- orthorhombic InOF (101)/β-SiB3 (010) interface: r²SCAN+rVV10 work of separation 2.37 J/m², shortest distance across 1.43 Å, interface dipole -0.629 eV
- Cm ScAl3N4(010) [wurtzite (11-20)] on I-42m NiSi3P4(101): r²SCAN+rVV10 work of separation 1.54 J/m², shortest distance across 1.77 Å, interface dipole -2.12 eV
- cubic CdS (110)/tetragonal BaTiO3 (110) interface, fit 2: r²SCAN+rVV10 work of separation 1.14 J/m², shortest distance across 2.46 Å, interface dipole 1.03 eV
- monoclinic Nb2Se3 (10-1)/sillenite-type Bi12GeO20 (110) interface, fit 2: r²SCAN+rVV10 (remark: this method failed a lab check: work of separation) work of separation 0.474 J/m²